{"compound": "Si₂₇C₁₈O₄₅H₅₄ supercell representing low-k OSG (SiCOH) with 2 terminal methyls per 3 Si", "system": "one CH4 molecule, at one cell's bottleneck, centred 1.77 Å from the nearest atom of the undisturbed glass, closest contact H to H 2.15 Å, at the transition state", "method": "r2SCAN+rVV10", "remark": "the glass is a bond-switching model; the gas only turns or shifts at the saddle; one of the path's saddles is unconfirmed, so the barrier may be too low; a lower path may be missing; the top is approximate, as no saddle converged", "harmonic wavenumber of the guest with the glass held still (13th highest mode) [cm-1]": 180}
{"compound": "gas-phase dissociative electron attachment e⁻ + Ta(NtBu)(NEt2)3 → Ta(NEt2)3⁻ + NtBu", "method": "PBE0-D3(BJ)//ωB97X-D3(BJ)", "remark": "not checked against measurements; the double hybrid and the other functionals disagree", "thermochemical threshold energy at 0 K [eV]": 6.25}
{"compound": "HfO₂(1̄11) (monoclinic, hydroxylated, terminal OH 2.3/nm², bridging OH 2.3/nm²)", "system": "band of the symmetric C-O stretch of O bonded to C and Hf (mixed with the C-C stretch of C bonded to C and two O; skeletal bend at C bonded to C and two O; one mode per cell) at the reacting site after the step OH* + CF3COOH → O2CCF3* + H2O, 1.3 nm² cell", "method": "rev-vdW-DF2", "remark": "the product may have lower forms", "mean length of the stretching bonds [Å]": 1.267}
{"compound": "the 180° domain wall on (10-10) in R3c LiNbO3", "system": "the X wall", "method": "GGA-PBEsol", "remark": "not checked against measurements", "wall energy [mJ/m²]": 162.3, "barrier for the whole wall to move one step [mJ/m²]": 18.8, "change in polarization across the wall [μC/cm²]": 160.0}